Calculated properties

When the recoil ejection of AsCl from the surface of initially bare GaAs(110), then modified (added Cl: 1.5 per nm²) (kick along the outward normal to the group AsCl as a whole, which has 3 As-Ga bonds to the surface and whose As lies 1.99 Å below the highest atom, 1.35 nm² cell at 0 K, one trajectory after a recoil of 6.19 eV) is calculated with r²SCAN molecular dynamics, the Δz(AsCl, t = 16.25 fs) is 0.520 Å, the Δz(AsCl, t = 33.61 fs) is 1.03 Å, the Δz(AsCl, t = 52.86 fs) is 1.52 Å, the Δz(AsCl, t = 76.21 fs) is 2.01 Å, the Δz(AsCl, t = 107.47 fs) is 2.53 Å and the Δz(AsCl, t = 147.66 fs) is 3.02 Å.